DFT results

Q: What does r2SCAN-D4//ωB97X-D3(BJ) give for electron-impact ion-pair formation from gas-phase TiH4 giving rearranged TiH3⁺ and H⁻ (remark: not checked against measurements)?
A: The thermodynamic threshold (T = 0 K) is 8.96 eV.

Q: What does PBE0-D3(BJ)//ωB97X-D3(BJ) give for the reactant complex of the gas-phase insertion AlH(CH3)2 + SiH2 → Al(SiH3)(CH3)2 (singlet) (remark: not checked against measurements)?
A: The H(298 K) − ΣH(free reactants, 298 K) is -157.7 kJ mol⁻¹.

Q: What does ωB97M-V//r2SCAN+rVV10 give for the reaction Ga(acac)2* + F* + Sn(acac)2(g) → Ga(acac)3* + SnF(acac)(g) at a top Ga atom (originally bonded to 5 F) on fivefold-coordinated site on GaF3(01-12) (simulation cell with a 2.01 nm² cross-section parallel to the surface) (remark: not checked against measurements; a state may be metastable)?
A: The energy change on ligand uptake is 0.83 eV.

Task: estimate the HISS result for a Hf monovacancy in hafnon (HfSiO4) (total spin moment of 1 μB in the -1 charge state and 0 μB in the -2 charge state) (remark: one charge is never the lowest (negative U); such barriers missed their lab check, and real ones can be far lower).
Answer: nonradiative hole capture barrier in the Marcus approximation, charge state -2 before capture 0.05 eV

Q: What does r2SCAN give for an In atom (with a share of the trapped electrons; neighbours O at 2.08, 2.14, 2.26, 2.31 and 2.51 Å; nearest metal Zn at 2.89 Å; 1.88 Å from the defect) at an O vacancy (charge 0; the missing O was bonded to 2 In and 2 Zn; nearest metals Zn at 1.5 Å, Zn at 1.9 Å, In at 1.9 Å, In at 2.4 Å and Ga at 3.5 Å) in InGaZnO4 (amorphous, quench rate = 270 K/ps) (remark: not checked against measurements; a learned potential made the glass; with the core hole its sign may differ)?
A: The initial-state chemical shift of the In 1s binding energy from its mean in the defect-free film is 0.07 eV and the defect-induced initial-state shift in the In 1s binding energy of the same atom is 0.44 eV.

Task: estimate the r2SCAN with HSE06 band edges + a polaron self-interaction correction result for interstitial Na in rutile TiO2 (#136) (remark: a lower state may be missing; the host's gap is unsure).
Answer: E(+1/0) - E_VBM 3.25 eV and E_CBM - E(+1/0) 0.13 eV

Q: What does optB88-vdW//rev-vdW-DF2 give for adsorbed Al(C2H5)3F on Al-terminated RuAl(100) (remark: the same calculation in rev-vdW-DF2 missed its lab check; some starts fell apart, so it may be short-lived)?
A: The formation energy referenced to solid Al and gas-phase CH4, HF and H2 is 0.15 eV.

Task: estimate the ωB97X-D3(BJ) result for gaseous B(GeH3)Cl2⁺ (doublet, cation of: dichloro(germyl)borane).
Answer: charge on the B atom from Hirshfeld population analysis (HPA) 0.20 e, Hirshfeld charge on the germyl ligand 0.48 e, Hirshfeld charge per Cl atom 0.16 e, B Hirshfeld spin population 0.28, Hirshfeld spin population on the germyl ligand 0.41 and Hirshfeld atomic spin population of each Cl 0.15

Task: estimate the r2SCAN-D4//ωB97X-D3(BJ) result for the reactant complex (RC) of the silylation MoCl4(g) + SiHCl3(g) → Mo(SiCl3)Cl3(g) + HCl(g) (in the S = 1 spin state) (remark: not checked against measurements).
Answer: H(298 K) − ΣH(free reactants, 298 K) -7.2 kJ mol⁻¹

Q: What does r2SCAN give for an Er dopant on a Si site in zinc-blende SiC (remark: the spin is unsure)?
A: The unpaired electron count excluding 4f shells at charge +1 is 2, the unpaired electron count excluding 4f shells at charge 0 is 1 and the unpaired electron count excluding 4f shells at charge -1 is 0.0.

Q: What does transition-state theory on optB88-vdW//r2SCAN+rVV10 give for (1,3-cyclohexadiene)(p-cymene)ruthenium adsorbed on a full inhibitor layer of acetic acid (bound by AcOH + OH* → C2H3O2* + H2O; 3.4 per nm²), less one molecule per cell, on amorphous SiO2 with 4.1 OH per nm² (1.45 nm² cell, gas at 10 Pa) (remark: not checked against measurements; one patch of a glass that a learned potential made; the slab has a lower form; with estimated vibrations)?
A: The log10(θ) at adsorption-desorption equilibrium for the intact molecule, 250 °C, reactions ignored is -4.3.

Q: What does LDA give for polar orthorhombic (Pca21) ZrO2 with Al on 6.25% of the cation sites, Si on 3.12% of the cation sites and compensating vacancies on 1.56% of the O sites (stress-free, one quasi-random Zr29Al2SiO63 cell, single domain, axis 1 the long one and 3 along the polarization as counted from fluorite) (remark: not checked against measurements; the polar phase is strongly distorted)?
A: The C44 is 68 GPa, the C55 is 38 GPa and the C66 is 79 GPa.

Task: estimate the r2SCAN result for As substituting for Ga at the Ga core of a 30° Shockley partial in GaAs (#216) (Burgers vector 1/6⟨112⟩, line along ⟨110⟩, glide plane (111), core structure: glide set, with its core atoms paired along the line, one defect per 16.0 Å of line).
Answer: dNN(As) at the dislocation core, q = +2 2.43 Å, Löwdin charge on As at the dislocation core in charge state +2 0.20 e, distance of the lowest-energy site from the dislocation core centre, charge state +2 0.8 Å and excess Voronoi volume, in the undecorated dislocation core, of the lowest-energy site for defect charge +2 -1.0 %

Q: What does PBEsol ΔSCF on r2SCAN+rVV10 geometries give for an N atom (bonded to N, and to Ir of the surface) of intact adsorbed N2 on bare Ir(111) (coverage 0.98 per nm²)?
A: The BE(N 1s) relative to the Fermi edge with single-line experimental calibration is 400.61 eV.

Task: estimate the transition-state theory on r2SCAN+rVV10 result for the reaction triazole → C2H3N3* (with its ring open; triazole = 1,2,4-triazole) on Ru(0001) (clean surface) (1.01 nm² surface unit cell, gas-phase pressure of 10 Pa) (remark: this method missed its lab check on sticking probabilities; with estimated vibrations).
Answer: common logarithm of the net per-site reaction rate in s⁻¹ at 150 °C, competition from other reactions ignored 4.5, common logarithm of the net per-site reaction rate in s⁻¹ at 250 °C, competition from other reactions ignored 4.4, common logarithm of the net per-site reaction rate in s⁻¹ at 350 °C, competition from other reactions ignored 4.4 and common logarithm of the net per-site reaction rate in s⁻¹ at 450 °C, competition from other reactions ignored 4.4

Task: estimate the PBEsol on r2SCAN geometries result for slip by 1/2[110] on the (001) plane in Ir3Ta (#221) (interplanar spacing 1.95 Å at the slip plane) (remark: not checked against measurements).
Answer: unstable stacking-fault energy, relaxed only along the normal 2072 mJ/m² and generalized stacking fault energy (GSFE) at the end of the slip path, relaxed only normal to the fault plane 636 mJ/m²

Task: estimate the HSE06 ΔSCF on r2SCAN geometries result for an In atom (neighbours O at 2.10, 2.11, 2.13, 2.16 and 2.19 Å; nearest metal Zn at 3.06 Å; 2.42 Å from the defect) at an O vacancy (charge +2; the missing O was bonded to 3 In and 1 Zn; nearest metals In at 2.4 Å, In at 2.6 Å, Zn at 2.6 Å, In at 2.7 Å and In at 3.3 Å) in amorphous In-Ga-Zn oxide (In:Ga:Zn = 4:1:1) (remark: not checked against measurements; a learned potential made the glass; without the cell's charged background, about 0.2 eV higher per unit of positive charge).
Answer: In 3d XPS binding energy shift vs. the mean over In atoms in the defect-free film 0.65 eV

Task: estimate the HSE06 on r2SCAN geometries result for an O atom (neighbours Zn at 2.00 Å (which has 4 O), In at 2.09 Å (5 O), In at 2.20 Å (5 O), In at 2.45 Å (6 O); 2.23 Å from the defect) at an O vacancy (charge +2; the missing O was bonded to 2 In, 1 Ga and 1 Zn; nearest metals Zn at 2.0 Å, In at 2.3 Å, In at 2.4 Å, Ga at 2.5 Å and Ga at 2.7 Å) in amorphous In-Ga-Zn oxide (In:Ga:Zn = 4:2:3) (remark: such values missed their lab check; a learned potential made the glass).
Answer: C_Q(¹⁷O) 3.10 MHz and η (EFG) 0.61

Q: What does scalar-relativistic MP2 give for the Fe + Ni system (two neutral atoms in free space) (lowest electronic state found, head-on collision, vs. center-of-mass energy) (remark: not checked against measurements)?
A: The closest-approach distance at 100 eV is 0.917 Å, the closest-approach distance at 300 eV is 0.715 Å and the closest-approach distance at 3000 eV is 0.3695 Å.

Task: estimate the r2SCAN-D4/SMD//B3LYP-D4 with no outer waters result for the aqueous conversion of [Hf(C4H3O6)(OH)(H2O)3] (capped octahedral, singlet, ligand bound by 1 alcohol O and 2 carboxyl O, protonated at alcohol O) to [Hf(C4H4O6)(OH)2(H2O)] (octahedral, singlet, ligand bound by 1 alcohol OH and 2 carboxyl O, protonated at alcohol O and coordinated alcohol O) (balanced by liquid water; ligand, in any protonation state: L-tartrate) (remark: not checked against measurements).
Answer: standard-state Gibbs free energy change (25 °C) 1.2 kJ mol⁻¹

Q: What does HSE06 (relaxed in HSE06) + transition-state theory with r2SCAN prefactors give for H at an interstitial site in amorphous Ga-Zn oxide (Ga:Zn = 1:2 at. ratio) (remark: a learned potential made the glass; the activation energy is too high, to judge by measurements)?
A: The sample-to-sample standard deviation of the diffusion activation energy, charge +1, 100–400 °C is 0.10 eV.

Task: estimate the one-shot HSE06 on r2SCAN+rVV10 orbitals and geometries result for a substrate-free ZrO2 film with a thickness of 8 cation layers, cut parallel to the (011) plane of the polar Pca21 crystal (polar direction c, strained +3% along both in-plane directions, no surface passivation, sides designated by the polarization of the bulk-truncated slab) (remark: not checked against measurements; the film left that phase as it relaxed, and what it became depends on the search).
Answer: slab excess energy over the equally strained bulk, divided by the combined area of both faces 1.181 J/m^2 and energy difference ΔE relative to the undeformed monoclinic (P21/c) bulk crystal 495.0 meV per cation

Task: estimate the r2SCAN-D4//PBE0-D3(BJ) result for the gas-phase reaction [Al(NEt2)3]2 → 2 Al(NEt2)3 (remark: not checked against measurements).
Answer: heat of dissociation at 298 K 181.1 kJ mol⁻¹

Task: estimate the one-shot HSE06 on r2SCAN+rVV10 orbitals and geometries result for an M-phase (P21/c) HfO2 (-101) film with 8 layers of metal ions and vacuum on both sides (35 Å² surface cell, 1 HCl added to each of the top and bottom faces) (remark: not checked against measurements; sensitive to the arrangement of H; the k-mesh can miss a band edge).
Answer: χ (bulk CBM, two-surface average) 3.12 eV

Task: estimate the rev-vdW-DF2 result for the reaction AlH(CH3)2* → Al(CH3)2* + H* on Al-terminated θ-CuAl2(001) precovered with 2.2 acac per nm² (1.83 nm² cell, acac: acetylacetonate) (remark: this method missed its lab check on clean surfaces' barriers; the layer has a lower arrangement that the search missed; the surface itself rearranges; counts from the reactant's rearranged layer; the clean surface's cell may differ in width).
Answer: ΔETS relative to the clean surface (gas-phase reference for both) 0.17 eV

Task: estimate the ωB97M(2) with measured sublimation enthalpies and rev-vdW-DF2's formation energy of the solid result for the reaction Al(N(CH3)2)3(g) + Ir(CH2CHCH2)(CO)3(g) → IrAl(s) + 3 CH3NCH2(g) + 3/2 C2H4(g) + 3 CO(g) + H2(g) (remark: the same calculation in ωB97M-V missed its lab check).
Answer: ΔH_rxn(298 K) 4.41 eV

Q: What does HSE06 give for the Σ7 (111) twist grain boundary in rock-salt MgO (remark: from thin grains and few k-points, so it can be tenths of an eV off; the two grains' band edges are offset, which narrows the gap)?
A: The calculated electronic band gap is 5.50 eV, the highest occupied level relative to the bulk valence band maximum is 0.02 eV and the lowest unoccupied state energy referenced to the bulk conduction-band minimum is -0.06 eV.

Q: What does optB86b-vdW give for bilayer α-In2Se3 with oppositely polarized layers (tetrahedral sides inward) in AcBbA BcCaB registry (+1% equibiaxial strain, bottom-up stacking notation, uppercase anions) (remark: not checked against measurements; a layer's own planes slip at some shifts, so it may keep its form only by symmetry)?
A: The electrostatic potential of the top vacuum region relative to the bottom one is -6.2 mV, the interlayer shear mode (SM) frequency for rigid layers is 12.5 1/cm, the ω_LBM (rigid layers) is 21.5 1/cm and the interlayer electrostatic potential difference (top minus bottom, averaged over each layer's atoms) is -6.6 mV.

Q: What does HSE06 on r2SCAN geometries give for an O atom (neighbours Ga at 1.96 Å (which has 5 O), In at 2.18 Å (6 O), Zn at 2.29 Å (5 O); H at 0.990 Å; 0.99 Å from the defect) at an O vacancy holding two H (charge +1; as one H on metal and a hydroxyl; the missing O was bonded to 2 Ga and 2 Zn; nearest metals Zn at 1.7 Å, Ga at 1.9 Å, Ga at 2.3 Å, Zn at 2.5 Å and Ga at 3.4 Å) in amorphous mixed oxide of indium, gallium and zinc in the atomic proportions 1:3:2 (remark: a learned potential made the glass; it may ionize in a larger cell; this form is never the stable one in HSE06)?
A: The s-orbital spin population in the atom's PAW sphere is 0.007 electrons and the np↑ − np↓ within the atomic PAW sphere is 0.064 electrons.

Task: estimate the RPBE result for 6-atom rhodium cluster on the (100) surface of copper (lowest-energy geometry found, no chemical reaction with the support) (remark: the same calculation in r2SCAN+rVV10 missed its lab check).
Answer: Eb/n relative to isolated adatoms (positive = attractive) 0.67 eV, reaction energy for cluster(N) → cluster(N−1) + isolated adatom, all adsorbed 1.29 eV, energy per metal atom referenced to the bulk phase of the metal 0.77 eV, mean adsorption energy per atom relative to free atoms (positive = exothermic) 4.22 eV and E_3 + E_3 − EN (adsorbed clusters, N the total number of atoms) 1.51 eV

Q: What does rev-vdW-DF2//r2SCAN+rVV10 give for the etch step (*Si)2(*SiH)SiH + HCl(g) → (*Si)2(*SiH)SiCl + H2(g) (HCl replacing H) on Si(100)-(2×1):H with one H on each dimer atom (simulation cell with a 1.18 nm² cross-section parallel to the surface) (remark: r2SCAN+rVV10 missed its lab check on barriers)?
A: The forward activation barrier starting from the adsorbed reactant is 1.16 eV, the ETS relative to the separated reactants is 0.99 eV, the reverse barrier from the adsorbed products is 1.89 eV and the max_(i<j) (Ej − Ei) along the reaction path, including desorption is 1.16 eV.

Task: estimate the HISS result for interstitial O in α-Al2O3 (R-3c) (net spin 2 μB at charge +2 and 1 μB at charge +1) (remark: the same atoms are lower as another defect; the spin is unsure; this method missed its lab check).
Answer: E(+2/+1) - E_VBM 0.53 eV and E_CBM - E(+2/+1) 8.92 eV